First-principles data

dangling O bond (O bonded to only one Al) near the amorphous Al2O3/single-layer WSe2 interface, 1.1 Å into the amorphous Al2O3 from interface 2, total charge 0, reaction: O-H + H′2 → O-H′ + HH′ by r²SCAN+rVV10 (remark: one path at one site in one model; not checked against measurements) => initial state (IS) energy with the noninteracting neutral passivated defect and H2 gas molecule as the reference -0.04 eV, ΔETS relative to a lone neutral passivated DB and H2 gas 1.84 eV, E_final − [E(isolated neutral passivated site) + E(H2, gas)] -0.04 eV
dangling bond on a silicon atom with two Si and one O nearest neighbors, in the vicinity of the Al2O3/Si(001) interface, 0.6 Å into the Si from interface 2, the lower (001) face of Si against Al2O3, total charge 0, reaction: Si-H + H′2 → Si-H′ + HH′ by r²SCAN (remark: one path at one site in one model; the same calculation in HSE06 missed its lab check) => initial state (IS) energy with the noninteracting neutral passivated defect and H2 gas molecule as the reference 0.19 eV, ΔETS relative to a lone neutral passivated DB and H2 gas 2.16 eV, E_final − [E(isolated neutral passivated site) + E(H2, gas)] 0.17 eV
dangling O bond (O bonded to only one Si) near the amorphous SiO2/single-layer MoS2 interface, 1.6 Å into the amorphous SiO2 from interface 1, total charge 0, reaction: O-H + H′2 → O-H′ + HH′ by HSE06+D3(BJ) (remark: one path at one site in one model; this method missed its lab check) => initial state (IS) energy with the noninteracting neutral passivated defect and H2 gas molecule as the reference -0.17 eV, ΔETS relative to a lone neutral passivated DB and H2 gas 1.93 eV, E_final − [E(isolated neutral passivated site) + E(H2, gas)] -0.17 eV